DFT results

When orthorhombic PtSb$_2$Sr [Cmcm] is calculated with BEEF-vdW (remark: doubtful: it includes the strain energy of another functional's geometry), the heat of formation is -0.69 eV/atom.
We ran r²SCAN on tetragonal TeTi$_2$(100) [I4/mmm] (d$_{slab}$ = 8.7 Å) and found that its average DOS within approximately ±0.2 eV of the Fermi level is 0.910 states/eV per atom.
When tetragonal Ge$_3$NiSr(100) [I4mm] (d$_{slab}$ = 4.3 Å) is calculated with r²SCAN, the average DOS within approximately ±0.2 eV of the Fermi level is 0.635 states/eV per atom.
When the (110) surface of HfZr2Cu [P4/mmm] (4.4 Å film) is calculated with r²SCAN, the avg. NN distance r$_{NN}$ is 2.674 Å, the film thickness measured between the outermost atomic centers is 2.172 Å and the shortest nearest-neighbor distance is 2.595 Å.
We ran HSE06 on the (101) surface of HfGeO4 [I41/a] (13.2 Å film) and found that its E$_{vac}$ − E$_{CBM}$ is 2.11 eV.
We ran HSE06 on a niobium atom occupying a scandium lattice site (site 1 of 3) in hexagonal P$_3$Sc$_7$ [P6$_3$mc] (1/28 substitution) and found that its energy of substitution is -0.02 eV.
When In4P2AsSb [Amm2] is calculated with SevenNet-l3i5 (machine-learned potential), the Hill-averaged shear modulus G$_H$ is 23.66 GPa, the Hill Young's modulus E$_H$ is 60.65 GPa, the Poisson's ratio ν$_H$ in the Hill approximation is 0.282 and the estimated Vickers hardness (empirical correlation) is 3.573 GPa.
When P substituting for S (site 1 of 7) in Ta2Sn2S7Se [P3m1] (1 in 28) is calculated with optPBE-vdW, the energy of substitution is 1.90 eV.